Calculated properties

Q: What does HSE06 give for the S-vacancy pair (S_{O}–V_{O}) in quartz (SiO2) (P3221, #154) (remark: S_O–v_O(+2) has rearranged away from the named sites; S_O–v_O(+2) may not be converged)?
A: The (+2/0) CTL above the VBM is 2.67 eV and the (+2/0) CTL below the CBM is 5.11 eV.

Q: What does HSE06 give for the Ca-F pair (Ca_{Y}–F_{O}) in cubic Y2O3 (Ia-3, #206)?
A: The (+1/0) CTL above the VBM is 0.36 eV and the (+1/0) CTL below the CBM is 5.30 eV.

Task: estimate the HSE06 result for Pr at the Cd position in cadmium zinc sulfide (Cd3ZnS4) (P-43m, #215) (remark: 4f levels left out).
Answer: (+1/0) CTL above the VBM 2.30 eV and (+1/0) CTL below the CBM 0.03 eV

Task: estimate the r2SCAN with HSE06 band edges result for a missing Sr atom in strontium gallium niobium oxide (Sr2GaNbO6) (I4/m, #87) (remark: further charges may be stable).
Answer: (+2/-1) CTL above the VBM 0.58 eV, (+2/-1) CTL below the CBM 4.38 eV, (-1/-2) CTL above the VBM 0.82 eV and (-1/-2) CTL below the CBM 4.14 eV

Task: estimate the DD-RSH-CAM result for a missing O atom in Fr3Lu(PO4)2 (P-3m1, #164) (2d site at (1/3, 2/3, 0.87)) (remark: further charges may be stable).
Answer: (+2/+1) CTL above the VBM 3.18 eV, (+2/+1) CTL below the CBM 5.04 eV, (+1/0) CTL above the VBM 4.50 eV and (+1/0) CTL below the CBM 3.72 eV

Q: What does r2SCAN with HSE06 band edges give for a missing Sn atom in calcium tin oxide (Ca2SnO4) (Imma, #74) (remark: further charges may be stable)?
A: The (+2/+1) CTL above the VBM is 0.88 eV, the (+2/+1) CTL below the CBM is 2.86 eV, the (+1/0) CTL above the VBM is 0.98 eV, the (+1/0) CTL below the CBM is 2.76 eV, the (0/-1) CTL above the VBM is 1.65 eV and the (0/-1) CTL below the CBM is 2.09 eV.

Task: estimate the r2SCAN+rVV10 with HSE06 band edges result for a Se interstitial in magnesium zinc selenide (MgZnSe2) (Pmn21, #31).
Answer: (+1/0) CTL above the VBM 0.46 eV, (+1/0) CTL below the CBM 2.52 eV, (0/-1) CTL above the VBM 2.88 eV and (0/-1) CTL below the CBM 0.10 eV

Q: What does HSE06 give for antisite N on the Zn sublattice in Zn4P6ON12 (I-43m, #217)?
A: The (-1/-2) CTL above the VBM is 3.62 eV, the (-1/-2) CTL below the CBM is 1.02 eV, the (-2/-3) CTL above the VBM is 4.53 eV and the (-2/-3) CTL below the CBM is 0.11 eV.

Task: estimate the r2SCAN with HSE06 band edges result for a H interstitial in Zn2Si2SbAs3 (C2, #5).
Answer: (+1/-1) CTL above the VBM 0.59 eV and (+1/-1) CTL below the CBM 0.80 eV

Q: What does HSE06 give for a Se interstitial in cadmium zinc selenide (CdZnSe2) (R3m, #160)?
A: The (+1/0) CTL above the VBM is 0.21 eV and the (+1/0) CTL below the CBM is 1.51 eV.

Q: What does r²SCAN give for the La-Cu pair (La_{Hf}–Cu_{i}) in monoclinic HfO2 (P21/c, #14)?
A: The (+2/+1) CTL above the VBM is 0.62 eV, the (+1/0) CTL above the VBM is 1.87 eV and the (0/-2) CTL above the VBM is 4.16 eV.

Q: What does HSE06 give for F at the O position in YBS3O12 (C2/c, #15) (Wyckoff position 8f (0.02, 0.11, 0.12))?
A: The (+1/-1) CTL above the VBM is 3.43 eV and the (+1/-1) CTL below the CBM is 4.14 eV.

Task: estimate the HSE06 result for the Mg-Sr pair (Mg_{Zr}–Sr_{Zr}) in monoclinic ZrO2 (P21/c, #14) (remark: the host may rearrange around Mg_Zr–Sr_Zr(-2)).
Answer: (-2/-4) CTL above the VBM 2.23 eV and (-2/-4) CTL below the CBM 2.98 eV

Q: What does r2SCAN with HSE06 band edges give for antisite Ga on the Cd sublattice in CdGa4P4S (R3m, #160) (remark: further charges may be stable)?
A: The (+1/-1) CTL above the VBM is 1.96 eV and the (+1/-1) CTL below the CBM is 0.40 eV.

Q: What does r2SCAN+rVV10 with HSE06 band edges give for interstitial H in RbAgSe4 (P212121)?
A: The (+1/0) CTL above the VBM is 0.75 eV, the (+1/0) CTL below the CBM is 1.20 eV, the (0/-1) CTL above the VBM is 0.78 eV and the (0/-1) CTL below the CBM is 1.16 eV.

Q: What does HSE06 give for K on Ba's site in Ba2ZnSb2 (Ibam)?
A: The (0/-1) CTL above the VBM is 0.02 eV and the (0/-1) CTL below the CBM is 0.78 eV.